{"formula": "Os(0001)/SrHfO3(001) interface", "xc": "r²SCAN+rVV10", "remark": "this method failed a lab check: a work of adhesion's change between two substrates", "W_sep [J/m²]": 1.79, "work of adhesion (capped at twice the metal surface energy) [J/m²]": 1.79, "wetting angle θ [degrees]": 121}
{"formula": "HgF2(110)/Si(110) heterointerface, lattice match 4", "xc": "r²SCAN+rVV10 with HSE06 band edges", "barrier height for holes going from HgF2 to Si [eV]": -2.25, "barrier height for electrons going from Si to HgF2 [eV]": -0.876}